Computed values

silver tellurite (P21/c) by hybrid DFT (HSE06) → calculated band gap 3.1 eV
CoIn8 intermetallic (P-62m), (10-10) face, 20.2 Å film by DFT (LDA) → calculated band gap 0.0 eV
Nb2Mn3Ge (R-3m) by PET-OMat-S (machine-learned potential) → shear modulus (Hill average) 83.33 GPa, Young's modulus (Hill average) 211.7 GPa, elastic constant C11 250.9 GPa, elastic constant C12 92.62 GPa, elastic constant C13 98.09 GPa, elastic constant C33 312.1 GPa
PtRhNiAl3 intermetallic (I4/mmm) by OFR2 → formation energy -0.9 eV per atom
HfMn4In (F-43m), Zr substituting for Hf, 1 in 4 by PBEsol+DMFT → largest lasting moment of a d shell in the paramagnet 2.933 μB, largest instantaneous moment of a d shell 3.286 μB
Ca3Au2Zn2Sb4 (P-3m1), neutral Sb-on-Zn antisite, 44-atom cell, from the pure elements by PBEsol+D3(BJ) (remark: doubtful: it includes the strain energy of another functional's geometry) → formation energy 0.8 eV
strontium orthosilicate (Fddd), Ga substituting for Si, 1 in 6 by DFT (r2SCAN) → lattice constant a 6.468 Å, lattice constant b 10.25 Å, lattice constant c 12.96 Å, mean distance from the doped site to its 4 nearest neighbours 1.844 Å, change in volume per atom 1.642 %
KH2N (P21212) by hybrid DFT (HSE06) → lattice constant a 4.614 Å, lattice constant b 5.480 Å, lattice constant c 4.309 Å
bismuth sulfide (Bi5S8) (F-43m), Se substituting for S (3-fold site), 1 in 16 by r2SCAN+rVV10 (remark: doubtful: the cell's symmetry or starting geometry may have kept it from a lower structure) → density of states within about 0.4 eV of the Fermi level 0.312 states/eV per atom
Cs2RhF4Cl2 (I4/mmm) by hybrid DFT (HSE06) → volume 25 Å³ per atom
zirconium niobium nickel phosphide (ZrNbNiP) (P21/m), (010) face, 8.9 Å film by hybrid DFT (HSE06) → calculated band gap 0.0 eV
In2NAs (Pmc21), (110) face, 6.7 Å film by DFT (r2SCAN) → mean distance to the nearest neighbour 2.212 Å, distance between the film's outermost nuclei 5.738 Å, shortest distance between two atoms 2.049 Å
Ag3PSe4 (P-43n), Si substituting for P, 1 in 4 by DFT (PBEsol) → substitution energy -1.2 eV
gold tin antimonide (AuSn3Sb) (P21/c) by DFT (r2SCAN) → density of states within about 0.4 eV of the Fermi level 0.376 states/eV per atom
Ca2Mg2Cu intermetallic, (11-20) surface slab, about 8 Å thick (on the ordered crystal's own axes), with Li for the outermost Ca by hybrid DFT (HSE06) → calculated band gap 0.0 eV
Y2Rh3Au intermetallic (R-3m), Ni substituting for Au, 1 in 4 by DFT (r2SCAN) → substitution energy 0.2 eV